Q: What does DFT-PBEsol give for hafnium germanate (P21/c, No. 14)?
A: The formation energy is -2.64 eV/atom.

Q: What does DFT-PBEsol give for Li2HSbS4 (P1, No. 1)?
A: The formation energy is -0.56 eV/atom.

Task: estimate the DFT-PBEsol result for Fe2Pt2Ni3 (Cmmm, No. 65).
Answer: net magnetic moment 1.11 μB/atom

Task: estimate the PBEsol+DMFT result for Au5Ni2 (I4/mmm) (at 2 GPa).
Answer: largest lasting moment of a d shell in the paramagnet 0.359 μB, largest instantaneous moment of a d shell 1.025 μB and mass enhancement of the quasiparticles 2.101